| formula | system | method | remark | bulk-referenced out-of-plane strain between cation planes 3 and 4 (labeled from the face with positive bound polarization charge) [%] | bulk-referenced out-of-plane strain between cation planes 4 and 5 (labeled from the face with positive bound polarization charge) [%] |
|---|---|---|---|---|---|
| a free-standing (011) film of 8 cation layers cut from polar orthorhombic (Pca21) Hf0.5Zr0.5O2 | polar axis c, Hf and Zr in alternate planes, 1×2 cell, with 1 × (O²⁻ added on the positive face and O²⁻ taken off on the negative face) per 75 Å² cell | r²SCAN+rVV10 | not checked against measurements | -3.0 | 1.5 |